Within HSEsol, hexagonal RbTaTe<sub>3</sub> (#194) is found to have a theoretical band gap of 0.0 eV.
Within r2SCAN meta-GGA, tetragonal Ni<sub>2</sub>PtH<sub>5</sub> (#119) is found to have a theoretical band gap of 0.0 eV.
monoclinic AlAsTe<sub>3</sub> (#11) was studied in HSE06 hybrid DFT, where its theoretical band gap equals 1.0 eV.
orthorhombic PrScO<sub>3</sub> (#63) was studied in r2SCAN meta-GGA (remark: 4f levels left out), where its theoretical band gap equals 2.4 eV. In the lab, PrScO3 (Pnma) shows a band gap of 4.74 eV.
hexagonal TlVCl<sub>3</sub> (#194) was studied in HSE06 hybrid DFT, where its theoretical band gap equals 3.4 eV.
trigonal RbClO<sub>4</sub> (#164) was studied in DD-r²SCANH with spin-orbit coupling, where its theoretical band gap equals 11.4 eV.
trigonal Co<sub>2</sub>OCl<sub>2</sub> (#164) was studied in HSE06 hybrid DFT, where its theoretical band gap equals 3.9 eV.
monoclinic NaRuWO<sub>6</sub> (#11) was studied in r²SCAN+rVV10, where its theoretical band gap equals 0.6 eV.
Within r2SCAN meta-GGA, orthorhombic Li<sub>2</sub>B<sub>4</sub>O<sub>7</sub> (#31) is found to have a theoretical band gap of 6.7 eV. Experiment gives Li2B4O7 (I41cd) an optical gap of 7.3 eV (absorption edge).
Within r²SCAN+rVV10, monoclinic Sb<sub>2</sub>S<sub>3</sub> (#11) is found to have a theoretical band gap of 1.4 eV. In the lab, Sb2S3 (antimonite, Pnma) shows a band gap of 1.7 eV.
Within HSE06 hybrid DFT, orthorhombic TaReTe<sub>4</sub> (#51) is found to have a theoretical band gap of 0.8 eV.
Within HSE06 hybrid DFT, monoclinic IrSbP (#14) is found to have a theoretical band gap of 1.4 eV.
Within r²SCAN+U, rhombohedral NiRhF<sub>6</sub> (#148) is found to have a theoretical band gap of 0.5 eV.
K2PtS2 (P-62m) was studied in r²SCAN+rVV10, where its theoretical band gap equals 1.4 eV.
Within HSE06+D3, monoclinic Cs<sub>4</sub>BiBr<sub>3</sub> (#12) is found to have a theoretical band gap of 0.8 eV.
CsBaBi (P4/nmm) was studied in HSE06 hybrid DFT, where its theoretical band gap equals 1.2 eV.